{"formula": "As2GaIn3N2", "sg": "Cmm2", "xc": "N12", "volume [Å³/atom]": 19.7}
{"formula": "AsP6Sb", "sg": "R3", "xc": "LDA", "bulk modulus [GPa]": 44}